Pt₆AlIn [I4/mmm]
functional: SG4
DOS within ~0.4 eV of EF: 0.621 states/eV per atom